Calculated properties

Crystal; Space group; System; Functional; Remark; Result
rutile germanium(IV) oxide; P42/mnm, No. 136; Cu_Ge center, charge -2, spin 1/2, about C2h symmetry, nucleus: Cu with 6 O at 1.95 to 2.05 Å, part of the defect and with the most spin; DD-PBE0 on HSE06 geometries; "transition-metal guests' couplings missed their lab check; much of the isotropic part may be the PAW potential's error; the orbital term is left out, and may be large"; ⁶³Cu isotropic hyperfine constant -243 MHz
zinc monoxide; -; Al_Zn–Cu_Zn pair, charge +1, spin 1/2, about Cs symmetry, nucleus: Cu with 4 O at 1.92 to 2.18 Å, part of the defect and with the most spin; PBEsol on HSE06 geometries; "transition-metal guests' couplings missed their lab check; much of the isotropic part may be the PAW potential's error; the orbital term is left out, and may be large"; ⁶³Cu isotropic hyperfine constant -165 MHz
elemental silicon; -; Ge_Si–Cu_i pair, charge 0, spin 1/2, about C2v symmetry, nucleus: Cu with 9 Si at 2.42 to 2.76 Å and 1 Ge at 2.79 Å, part of the defect and with the most spin; DD-PBE0 on HSE06 geometries; "transition-metal guests' couplings missed their lab check; probably depends on the cell's size"; "⁶³Cu isotropic hyperfine constant 1418 MHz; axial hyperfine parameter b of copper-63 (A∥ = a_iso + 2b) -0.25 MHz"
germanium; -; Cu_Ge center, at the measured lattice, charge -2, spin 1/2, about Cs symmetry, nucleus: Cu with 4 Ge at 2.30 to 2.35 Å, part of the defect, 2.35 Å from the atom with the most spin; DD-PBE0 on HSE06 geometries; "transition-metal guests' couplings missed their lab check; probably depends on the cell's size; sensitive to the k-mesh; much of the isotropic part may be the PAW potential's error; rough, as it's sensitive to the k-mesh; the orbital term is left out, and may be large"; ⁶³Cu isotropic hyperfine constant -19.3 MHz